Compound & System & Method & Remark & Segregation energy from the same sort of site in bulk NiSi (negative if bound) at the most stable site [eV] \\
\hline
Cu replacing Ni at a (101) twin boundary in NiSi (MnP-type) & solute coverage of 0.99 nm⁻² & r²SCAN & not checked against measurements; a lower structure may exist & -0.51 \\